Cl_Cu at the (211) twin boundary in θ-CuAl2 (area per solute atom of 0.74 nm²) was studied in PBEsol (remark: not checked against measurements; the solute relaxes over 1 Å off that site), where its minimum segregation energy over all sites, relative to a substitutional site in bulk CuAl2 (negative if bound) equals -0.74 eV.